{"compound": "(10-10)-oriented Mg3Y3Au2Cu surface", "space_group": "P-62m", "system": "13.0 Å slab", "method": "PBEsol", "density of states within about 0.2 eV of the Fermi level [states/eV per atom]": 0.825}
{"compound": "(1 1 0)-oriented Rh3Cu7 surface", "space_group": "C2/m", "system": "3.5 Å slab", "method": "r2SCAN", "density of states within about 0.2 eV of the Fermi level [states/eV per atom]": 1.180}
{"compound": "La3CoAl3Si2", "system": "(10-10) film, about 12 Å thick (on the ordered crystal's own axes), with Y for the outermost La", "method": "r2SCAN", "density of states within about 0.2 eV of the Fermi level [states/eV per atom]": 0.492}
{"compound": "Hf2TaSi2", "system": "(100) thin film, roughly 14 angstroms thick, using the ordered phase's crystallographic axes", "method": "rev-vdW-DF2", "density of states within about 0.2 eV of the Fermi level [states/eV per atom]": 0.699}
{"compound": "Mo2Pd3", "space_group": "I4/mmm", "method": "r2SCAN-L", "density of states within about 0.2 eV of the Fermi level [states/eV per atom]": 0.900}
{"compound": "(10-11)-oriented Pt2CuIn4 surface", "space_group": "R-3m", "system": "11.0 Å slab", "method": "r2SCAN+SOC", "density of states within about 0.2 eV of the Fermi level [states/eV per atom]": 0.392}
{"compound": "RhPt2Bi4", "system": "(001) thin film, roughly 12 angstroms thick, using the ordered phase's crystallographic axes", "method": "MGGAC", "density of states within about 0.2 eV of the Fermi level [states/eV per atom]": 0.564}
{"compound": "(1 0 0)-oriented TaRh8 surface", "space_group": "I4/mmm", "system": "8.1 Å slab", "method": "r2SCAN", "density of states within about 0.2 eV of the Fermi level [states/eV per atom]": 1.238}
{"compound": "IrPTe", "system": "(100) thin film, ca. 10 Å thick, in the ordered crystal's own setting, outermost Te sites occupied by S", "method": "LDA", "density of states within about 0.2 eV of the Fermi level [states/eV per atom]": 0.452}
{"compound": "ZrS (zirconium monosulfide)", "space_group": "P4/nmm", "system": "(1 0 0) surface plane, 8.9 Å slab", "method": "r2SCAN+SOC", "density of states within about 0.2 eV of the Fermi level [states/eV per atom]": 0.623}
{"compound": "SbVS4", "space_group": "C2/m", "method": "HSE03", "density of states within about 0.2 eV of the Fermi level [states/eV per atom]": 0.118, "spin polarisation near the Fermi level [%]": 40.76, "largest spin moment on one atom [μB]": 1.756}
{"compound": "(1 1 0)-oriented YbGa surface", "space_group": "Pm-3m", "system": "5.0 Å slab", "method": "r2SCAN", "remark": "doubtful: two programs disagree under PBEsol", "density of states within about 0.2 eV of the Fermi level [states/eV per atom]": 0.694}
{"compound": "(0 1 0)-oriented Ba2SrSn2Sb4 surface", "space_group": "C2/m", "system": "10.7 Å slab", "method": "PBEsol", "density of states within about 0.2 eV of the Fermi level [states/eV per atom]": 0.245}
{"compound": "(1 0 0)-oriented AuAg2In surface", "space_group": "I4/mmm", "system": "4.1 Å slab", "method": "r2SCAN", "remark": "doubtful", "density of states within about 0.2 eV of the Fermi level [states/eV per atom]": 0.231}
{"compound": "Y5RuAg4", "space_group": "P4/mmm", "system": "(101) surface, 10.3 Å film", "method": "HSE12s", "density of states within about 0.2 eV of the Fermi level [states/eV per atom]": 0.591}
{"compound": "Pd2Au5Ag2", "space_group": "C2/m", "system": "(001) surface, 8.1 Å film", "method": "HSE06", "remark": "doubtful", "density of states within about 0.2 eV of the Fermi level [states/eV per atom]": 0.191}